{"formula": "magnesioferrite (MgFe2O4)", "case": "T/K = 600", "xc": "r2SCAN+U", "median heat-carrier MFP [nm]": 59, "median vg of heat-carrying phonons [km/s]": 4.2, "median lifetime of heat-carrying phonons [ps]": 14}
{"formula": "triclinic Y3AgO6", "sg": "P-1, no. 2", "case": "T/K = 300", "xc": "r2SCAN", "median heat-carrier MFP [nm]": 91, "median vg of heat-carrying phonons [km/s]": 3.4, "median lifetime of heat-carrying phonons [ps]": 23}